[r²SCAN+rVV10] LiMgInTeO6 (Pna21, no. 33): density ρ = 5.39 g/cm^3, energy relative to competing phases = 57 meV per atom, cohesive energy E_c = 4.50 eV atom⁻¹
[r²SCAN+rVV10] Sn3Se4S (C2/m, no. 12), spin polarisation off: density ρ = 4.51 g/cm^3, cohesive energy E_c = 3.40 eV atom⁻¹, DOS at E_F = 0.301 per eV per atom
[DFT (LDA)] CsHf2Te3Se (P21/m, no. 11): density ρ = 6.78 g/cm^3, energy relative to competing phases = 9 meV per atom, DOS at E_F = 0.35 per eV per atom
[r²SCAN+rVV10] Ti4Sb2S11 (P-1): density ρ = 3.28 g/cm^3, energy relative to competing phases = 49 meV per atom, cohesive energy E_c = 4.59 eV atom⁻¹